At the DFT-r2SCAN level, SrOsO<sub>2</sub>N (space group P2/m) shows a current spin polarization P (maximized over direction) of 0.0 %, a maximum altermagnetic splitting ΔE<sub>max</sub> of 0.00 eV and a mean altermagnetic band splitting of 0.000 eV.